Calculated properties

With r2SCAN meta-GGA, we obtain for gold copper iron oxide (AuCuFe2O4) (P-6m2, #187) (biaxially strained by +2.4% in the (0001) plane, cell otherwise fixed) a magnetic moment of 1.2 Bohr magnetons per atom.
Calculations on intermetallic Ag12In3Au (Im-3m, #229) with vdW-DF-C09 (remark: doubtful: it includes the strain energy of another functional's geometry) yield an E_form of 0.0 eV/atom.
With r2SCAN meta-GGA, we obtain for MgMn4S3Se2 (R3m) (on the lattice of MgCd4S3Se2) an arithmetic mean of the Voigt and Reuss shear moduli of 19.11 GPa, a polycrystalline Young's modulus (Hill) of 49.35 GPa, a stiffness matrix element C11 of 69.00 GPa, a stiffness matrix element C12 of 26.43 GPa, a stiffness matrix element C13 of 22.13 GPa and a stiffness matrix element C33 of 75.16 GPa.
Calculations on C6H16Cu2N2O12 (P-1, #2) (at 1 GPa) with HSE06+D3(BJ) yield a computed direct band gap of 0.741 eV.